compound & space group & method & effective mass of electrons [m₀] \\
\hline
HgTl2PbBr4 & C2/m & GLLB-SC & 0.38 \\